## C49-TiSi2/AlSb(110) metal-semiconductor junction
DFT-r2SCAN results
γ_int: 0.981 J m⁻²

## HfB2/InGaP2(001) metal-semiconductor junction
DFT-r2SCAN results
γ_int: 1.34 J m⁻²

## PdIn/GaAs(100) metal-semiconductor junction
DFT-r2SCAN results
γ_int: 0.910 J m⁻²

## V/SiGe(110) metal-semiconductor junction
DFT-r2SCAN results
γ_int: 0.221 J m⁻²

## Cu/In2AsP(110) metal-semiconductor junction
DFT-r2SCAN results
γ_int: 0.969 J m⁻²

## TiAl on AlAs(110)
DFT-r2SCAN results
γ_int: 0.257 J m⁻²

## In on AlGaSb2(001)
DFT-r2SCAN results
γ_int: 0.234 J m⁻²

## Ni3Ge/Ge(111) metal-semiconductor junction
DFT-r2SCAN results
γ_int: 0.782 J m⁻²